Task: estimate the PET-MAD-S 1.6 (machine-learned potential) result for ScB3N4 in Pm.
Answer: volume 8.2 Å³/atom

Task: estimate the PBEsol+D3(BJ) result for ordered Ba0.5Ca0.5S in R-3m, #166.
Answer: volume 25.8 Å³/atom

Q: What does SCAN give for Ag4ScY in Cmmm, #65?
A: The volume is 19.6 Å³/atom.

Task: estimate the HISS+SOC result for ordered Zr0.5Ti0.5Ni3 in Cmmm, #65.
Answer: volume 12.0 Å³/atom

Q: What does SevenNet-l3i5+D3(BJ) (machine-learned potential) give for Pd2MgCaO6 in Amm2, #38?
A: The volume is 10.9 Å³/atom.

Q: What does PET-OMAD-S+D3(BJ) (machine-learned potential) give for WTiCdO6 in P312, #149?
A: The volume is 11.8 Å³/atom.

Q: What does DFT-LDA give for ordered ZnSe0.5Te0.5 in R-3m, #166?
A: The volume is 19.7 Å³/atom.

Q: What does HSE06 hybrid DFT give for Bi4O4TeS in Cmmm?
A: The volume is 18.9 Å³/atom.